Simulation summary

We ran r2SCAN on intermetallic Ba12SrCa6 in R-3 and found that its Vzz(Sr) is -1.25 ×10²¹ V/m², its asymmetry parameter of the electric field gradient at Sr is 0.00, its absolute value of eQV_zz/h at the strontium nucleus is 9.21 MHz, its highest Sr NQR frequency is 1.54 MHz, its Vzz(Ca) is 0.63 ×10²¹ V/m² and its asymmetry parameter of the electric field gradient at Ca is 0.25. We ran r²SCAN+rVV10 on C32H36N2 in P-1 and found that its Vzz(N) is -11.6 ×10²¹ V/m², its asymmetry parameter of the electric field gradient at N is 0.02, its absolute value of eQV_zz/h at the nitrogen nucleus is 5.74 MHz and its highest N NQR frequency is 4.34 MHz. We ran r2SCAN on nickel rhodium selenide (NiRh2Se4) in C2/m and found that its Vzz(Ni) is -2.59 ×10²¹ V/m², its asymmetry parameter of the electric field gradient at Ni is 0.41, its absolute value of eQV_zz/h at the nickel nucleus is 10.1 MHz, its highest Ni NQR frequency is 5.21 MHz, its Vzz(Rh) is 1.92 ×10²¹ V/m² and its asymmetry parameter of the electric field gradient at Rh is 0.97. We ran r2SCAN on La4Co3Ga16 in P4/mmm and found that its Vzz(La) is -3.71 ×10²¹ V/m², its asymmetry parameter of the electric field gradient at La is 0.63, its absolute value of eQV_zz/h at the lanthanum nucleus is 18.5 MHz and its highest La NQR frequency is 3.80 MHz.